Ga2AlAs3 (space group I-4m2, No. 119), +2.4% equibiaxial strain in (001), other strain components zero by r2SCAN meta-GGA → calculated minimum direct band gap 0.949 eV
YTa7O19 (space group P-6c2, No. 188), +0.5% biaxial strain parallel to (0001) by CAM-B3LYP → calculated minimum direct band gap 7.920 eV
Ti3Si5C8 (space group P3m1, No. 156), +2% equibiaxial strain in (11-20), other strain components zero by HSE06 hybrid DFT → calculated minimum direct band gap 1.395 eV, elastic strain energy 13.34 meV per atom, mean in-plane stress σ_∥ (positive = tensile) 9.341 GPa
C4H12F4O2Se2Sn2 (space group P-1, No. 2), under uniaxial strain of +2.4% in the [100] direction, other dimensions fixed by ωB97X → calculated minimum direct band gap 9.602 eV